r2SCAN gives substitutional vanadium on the Zr site in tetragonal Zr2FePd9 (P4/mmm) (1 in every 4 substituted) a density of states N(E) averaged over approximately EF ± 0.4 eV of 0.463 states/eV per atom, a DOS spin polarization near EF of -0.75 %, a net spin magnetic moment per cell of 10.37 Bohr magnetons and a largest local magnetic moment (spin contribution) of 3.686 Bohr magnetons.